{"formula": "melt-quenched amorphous InGaZnO4 (quench rate 270 K/ps)", "case": "O atom (of a hydroxyl; neighbours Ga at 1.94 Å (which has 5 O), Zn at 2.05 Å (5 O); H at 0.967 Å; 0.97 Å from the defect) at interstitial H (charge -1; as a hydroxyl; nearest metals Zn at 2.4 Å, Ga at 2.4 Å, Ga at 2.8 Å, Ga at 3.4 Å and Ga at 3.6 Å)", "xc": "LAK ΔSCF on r2SCAN geometries", "remark": "a learned potential made the glass; metals trap two of the electrons, and in HSE06 such forms are almost never as stable as charge +1; includes a lasting rearrangement of the glass; without the cell's charged background, about 0.2 eV higher per unit of positive charge", "core-level O 1s binding-energy shift (relative to its element's mean in the defect-free film) [eV]": 1.11}
{"formula": "bare NiSi(010), in the setting Pnma, whose b is the shortest axis", "case": "O atom (in CO; bonded to C) of reacted Mo(CO)6 (split into C5MoO5 (on Ni and Si) and CO (on Ni)), coverage 0.89 per nm²", "xc": "r2SCAN ΔSCF on r2SCAN+rVV10 geometries", "remark": "not checked against measurements; the thin slab distorts; the surface is metastable, as it has a lower form; other products may be lower", "core-level O 1s binding-energy shift (relative to O bonded to C in gaseous hexacarbonylmolybdenum, after adding the adsorbate-free surface's work function) [eV]": -2.27, "initial-state part of the O 1s shift (relative to O bonded to C in gaseous hexacarbonylmolybdenum, after adding the adsorbate-free surface's work function) [eV]": -0.14, "final-state (screening) part of the O 1s shift (relative to O bonded to C in gaseous hexacarbonylmolybdenum, after adding the adsorbate-free surface's work function) [eV]": -2.13}
{"formula": "α-aluminum oxide", "sg": "#167", "case": "Zn atom occupying an Al lattice site neighboring an O vacancy, charge -1, atom: O with 3 Al at 1.81 to 1.91 Å and 1 Zn at 2.06 Å, 2.1 Å from the defect", "xc": "PBEsol ΔSCF on r2SCAN geometries", "remark": "such values missed their lab check", "core-level O 1s binding-energy shift (relative to the perfect crystal) [eV]": -0.98}
{"formula": "SiO2/Si0.75Ge0.25(001) strained to Si", "case": "O atom (bonded to 2 Si at 1.62 to 1.67 Å with an angle of 129°; 5.1 Å from the defect's centre; 0.8 Å into the amorphous SiO2 from the interface) at interstitial H (charge -1; 0.7 Å into the amorphous SiO2 from the interface) in a stack", "xc": "r2SCAN ΔSCF on HSE06 geometries", "remark": "atoms' shifts narrowly missed their lab check; one small model of the interface; the alloy is an ordered stand-in", "core-level O 1s binding-energy shift (relative to the mean line inside the amorphous SiO2 without the defect) [eV]": -1.56}
{"formula": "amorphous SiO2 with 4.1 Si-CH3 groups/nm²", "case": "O atom (bonded to C and Al, and to Si of the surface) of intact adsorbed AlMe2(OiPr), coverage 0.69 per nm²", "xc": "PBEsol ΔSCF on r2SCAN+rVV10 geometries", "remark": "not checked against measurements; one small patch, and a learned potential made the glass", "core-level O 1s binding-energy shift (relative to O bonded to C and Al in gaseous AlMe2(OiPr)) [eV]": 1.04}
{"formula": "SiO2/Si0.5Ge0.5(001) strained to Si", "case": "O atom (bonded to 2 Si at 1.59 to 1.64 Å with an angle of 155°; 2.7 Å from the defect's centre; 0.3 Å into the amorphous SiO2 from the interface) at an O vacancy with added N (charge -1; 0.1 Å into the Si0.5Ge0.5 from the interface) in a stack", "xc": "r2SCAN ΔSCF on HSE06 geometries", "remark": "atoms' shifts narrowly missed their lab check; one small model of the interface; the alloy is an ordered stand-in; includes a wider rearrangement of the stack; atoms move off their sites", "core-level O 1s binding-energy shift (relative to the same atom without the defect) [eV]": -0.77}
{"formula": "a-In–Ga–Zn–O with cation ratio In:Ga:Zn = 1:3:6", "case": "O atom (of a hydroxyl; neighbours Ga at 1.85 Å (which has 5 O), Ga at 2.04 Å (5 O); H at 0.982 Å; 0.98 Å from the defect) at interstitial H (charge +1; as a hydroxyl; nearest metals Zn at 2.4 Å, Ga at 2.4 Å, Ga at 2.5 Å, Ga at 2.5 Å and Zn at 2.6 Å)", "xc": "HSE06 ΔSCF on r2SCAN geometries", "remark": "a learned potential made the glass; includes a lasting rearrangement of the glass; without the cell's charged background, about 0.2 eV higher per unit of positive charge", "core-level O 1s binding-energy shift (relative to its element's mean in the defect-free film) [eV]": 1.10}
{"formula": "hydroxylated m-HfO2(-111) slab with 2.3 singly coordinated and 2.3 bridge-bonded OH groups per nm² of surface", "case": "O atom (in HMoO3; bonded to Mo, and to Hf of the surface; one of 2 alike) of the adsorbed product of the step O-MoO2Cl* + H2O → O-MoO2(OH)* + HCl (earlier: MoO2Cl2 binds at O-H and loses Cl as HCl), coverage 0.76 per nm²", "xc": "r2SCAN ΔSCF on r2SCAN+rVV10 geometries", "remark": "not checked against measurements; the product may have lower forms", "core-level O 1s binding-energy shift (relative to O bonded to Mo in gaseous MoO2Cl2) [eV]": -2.51, "initial-state part of the O 1s shift (relative to O bonded to Mo in gaseous MoO2Cl2) [eV]": -1.16, "final-state (screening) part of the O 1s shift (relative to O bonded to Mo in gaseous MoO2Cl2) [eV]": -1.35}
{"formula": "4H-SiC", "sg": "P63mc", "case": "O on C's site next to interstitial O, 4H polytype, charge 0, on the C site with 4 Si at 1.89 Å, atom: O with 2 Si at 1.62 Å, part of the defect, the higher in binding energy of 2 such", "xc": "HSE06 ΔSCF on r2SCAN geometries", "remark": "such values missed their lab check", "core-level O 1s binding-energy shift (relative to O on C's site at charge +2) [eV]": -3.31}
{"formula": "a-In–Ga–Zn–O with cation ratio In:Ga:Zn = 3:2:1", "case": "O atom (neighbours Ga at 1.80 Å (which has 5 O), Zn at 2.03 Å (5 O), In at 2.11 Å (6 O)), defect-free, quenched sample 2", "xc": "LAK ΔSCF on r2SCAN geometries", "remark": "not checked against measurements; a learned potential made the glass", "core-level O 1s binding-energy shift (relative to its element's mean in the defect-free film) [eV]": -0.76}
{"formula": "a-In–Ga–Zn–O with cation ratio In:Ga:Zn = 1:3:2", "case": "O atom (neighbours Ga at 1.98 Å (which has 5 O), Zn at 1.98 Å (4 O), Ga at 2.02 Å (3 O), Zn at 2.05 Å (4 O); 3.27 Å from the defect) at an O vacancy holding one H (charge -1; as H on metal; the missing O was bonded to 1 In, 1 Ga and 2 Zn; nearest metals Zn at 1.4 Å, Ga at 1.6 Å, Zn at 2.3 Å, In at 2.4 Å and Ga at 3.4 Å)", "xc": "LAK ΔSCF on r2SCAN geometries", "remark": "not checked against measurements; a learned potential made the glass; it may ionize in a larger cell; metals trap two of the electrons, and in HSE06 such forms are almost never as stable as charge +1; without the cell's charged background, about 0.2 eV higher per unit of positive charge", "core-level O 1s binding-energy shift (relative to its element's mean in the defect-free film) [eV]": 0.07}
{"formula": "amorphous In2O3", "case": "O atom (of a hydroxyl; neighbours In at 2.20 Å (which has 4 O), In at 2.50 Å (6 O), In at 2.52 Å (6 O); H at 0.993 Å; 0.99 Å from the defect) at interstitial H (charge -1; as a hydroxyl; nearest metals In at 2.3 Å, In at 2.6 Å, In at 2.7 Å, In at 2.8 Å and In at 3.0 Å)", "xc": "r2SCAN ΔSCF", "remark": "a learned potential made the glass; it may ionize in a larger cell; metals trap two of the electrons, and in HSE06 such forms are almost never as stable as charge +1; includes a lasting rearrangement of the glass; without the cell's charged background, about 0.2 eV higher per unit of positive charge", "core-level O 1s binding-energy shift (relative to its element's mean in the defect-free film) [eV]": 0.92}